Simulation summary

## rhombohedral Ta3Nb2C5 (tantalum niobium carbide) in R-3m, rhombohedral, +1% uniaxial strain along [11-20]
PET-OMat-S (machine-learned potential) results
energy relative to the unstrained cell: 1.363 meV/atom
uniaxial stress, positive in tension: 3.783 GPa

## orthorhombic HfTiSi4 (hafnium titanium silicide) in Amm2, orthorhombic, +2% uniaxial strain along [001], other dimensions held
SevenNet-0 (machine-learned potential) results
energy relative to the unstrained cell: 2.686 meV/atom
uniaxial stress, positive in tension: 2.777 GPa

## tetragonal Hg4ZnTe5 (mercury zinc telluride) in I-4m2, tetragonal, +2.25% biaxial strain in the (110) plane
PET-OMAD-S (machine-learned potential) results
energy relative to the unstrained cell: 3.924 meV/atom
mean in-plane stress, positive in tension: 0.814 GPa

## tetragonal Ba122 in I4/mmm, tetragonal, -2.25% biaxial strain in the (110) plane, other dimensions held
MACE-MPA-0 (machine-learned potential) results
energy relative to the unstrained cell: 14.69 meV/atom
mean in-plane stress, positive in tension: -5.612 GPa

## trigonal W2Mo2SeTe7 in P3m1, trigonal, +2.4% shear strain between [1-100] and [0001]
rev-vdW-DF2 results
energy relative to the unstrained cell: 0.841 meV/atom
shear stress: 0.431 GPa

## Ta2MoCN2 in Amm2, +1.2% shear strain between [001] and [100]
PET-OMAD-S (machine-learned potential) results
energy relative to the unstrained cell: 0.889 meV/atom
shear stress: 2.093 GPa

## wurtzite boron phosphide in P6_3mc, hexagonal, -3% uniaxial strain along [11-20]
GFN1-xTB (tight binding) results
energy relative to the unstrained cell: 12.20 meV/atom
uniaxial stress, positive in tension: -11.12 GPa

## AlGaP2 in P-4m2, -0.75% uniaxial strain along [110]
GFN1-xTB (tight binding) results
energy relative to the unstrained cell: 0.262 meV/atom
uniaxial stress, positive in tension: -0.512 GPa

## orthorhombic Ge3Si5 in Amm2, orthorhombic, +1% biaxial strain in the (100) plane
SevenNet-0 (machine-learned potential) results
energy relative to the unstrained cell: 1.827 meV/atom
mean in-plane stress, positive in tension: 1.337 GPa

## PbZrO3 in Amm2, +1.5% uniaxial strain along [010]
PET-OMat-S (machine-learned potential) results
energy relative to the unstrained cell: 1.824 meV/atom
uniaxial stress, positive in tension: 2.551 GPa

## trigonal CoNiAs2 (cobalt nickel arsenide) in P-3m1, trigonal, -0.8% uniaxial strain along [11-20]
PET-MAD-S 1.6 (machine-learned potential) results
energy relative to the unstrained cell: 0.496 meV/atom
uniaxial stress, positive in tension: -1.351 GPa

## rhombohedral Sc2TaNbSe6 (scandium tantalum niobium selenide) in R3, rhombohedral, +3% biaxial strain in the (0001) plane, other dimensions held
SevenNet-0 (machine-learned potential) results
energy relative to the unstrained cell: 15.96 meV/atom
mean in-plane stress, positive in tension: 3.429 GPa